DFT results

| formula | symmetry | system | functional | result |
|---|---|---|---|---|
| MgAs$_2$O$_6$ | Pbcn, orthorhombic | (110)-oriented surface | r²SCAN | IP 8.05 eV |
| NbO(AsO$_4$) | P4/n, tetragonal | - | r2SCAN0 | E$_{form}$ -2.15 eV/atom |